{"formula": "a-SiO2 (4.1 OH/nm²)", "case": "band of the rock of CH3 bonded to N (mixed with the rock of CH3 bonded to C; the higher in wavenumber of 2 such; 2 modes per cell) at the reacting site before the step (O)2Hf(NEtMe)2* + H2O → (O)2Hf(NEtMe)(OH)* + HNEtMe (earlier: Hf(NEtMe)4 binds at O-H and loses NEtMe as HNEtMe, then the grafted group loses NEtMe as HNEtMe to another O-H), A_cell = 1.5 nm²", "xc": "r2SCAN+rVV10", "remark": "not checked against measurements; one small patch, and a learned potential made the glass", "infrared intensity (per cell, field normal to the surface) [km/mol]": 31}
{"formula": "clean Si(111)-2×2 with adatoms", "case": "band of the antisymmetric B-H stretch of BH3 bonded to Si (2 modes per cell) at the reacting site after the step B2H6(g) → BH3* + BH3(g) (at an adatom and the nearest rest atom (bare Si and bare Si)), 1.5 nm² cell", "xc": "r2SCAN+rVV10", "remark": "not checked against measurements; the product may have lower forms", "infrared intensity (per cell, field normal to the surface) [km/mol]": 0.0}
{"formula": "β-Si3N4(0001) with 6.0 NH2 and 6.0 NH per nm²", "case": "band of the Si-N stretch of NH2 bonded to Si (2 modes per cell) at the reacting site before the step N-HfCl(NH2)2* + NH3 → N-Hf(NH2)3* + HCl (earlier: HfCl4 binds at N-H and loses Cl as HCl, then NH3 replaces the grafted group's Cl with NH2, releasing HCl (twice)), 1.5 nm² cell", "xc": "r2SCAN+rVV10", "remark": "not checked against measurements; less sure, as it couples to atoms that were held", "infrared intensity (per cell, field normal to the surface) [km/mol]": 130}
{"formula": "amorphous InGaZnO4 with 6.9 OH per nm²", "case": "band of the O-H stretch of OH bonded to two Zn (one mode per cell) at the reacting site before the step O-H* + SiH3(NiPr2) → O-SiH3* + HNiPr2, 1.2 nm² cell", "xc": "PBEsol", "remark": "not checked against measurements; one small patch, and a learned potential made the glass", "infrared intensity (per cell, field normal to the surface) [km/mol]": 15}